Calculated properties

orthorhombic Ni4Nd3Si4 (No. 71) by r²SCAN -> bulk modulus 112 GPa
LaNi5Zn7 (Imm2) by r²SCAN -> bulk modulus 124 GPa